First-principles data

rhombohedral Al<sub>3</sub>AuNb<sub>2</sub> (R-3m)
functional: HSE06
cell volume per atom: 15.9 A^3/atom

MnCo7 (Fm-3m), +2% biaxial strain in the (001) plane
functional: MEAM (force field)
cell volume per atom: 11.3 A^3/atom

trigonal Mg<sub>4</sub>SSn<sub>2</sub>Te<sub>5</sub> (P3m1)
functional: LDA
cell volume per atom: 26.2 A^3/atom

tetragonal Ni<sub>6</sub>PbTi (P4/mmm)
functional: BLYP
cell volume per atom: 13.5 A^3/atom

tetragonal BSb<sub>2</sub>Sc<sub>4</sub> (I4/mmm)
functional: N12
cell volume per atom: 20.8 A^3/atom

LaFeGa5 (P4/mmm)
functional: PBEsol
remark: not the ground state; doubtful
cell volume per atom: 18.2 A^3/atom

orthorhombic Au<sub>2</sub>CoNiSn<sub>8</sub> (Cmmm)
functional: PBEsol
cell volume per atom: 22.1 A^3/atom

Mg4PtPd2Ag (R-3m)
functional: WC
cell volume per atom: 16.1 A^3/atom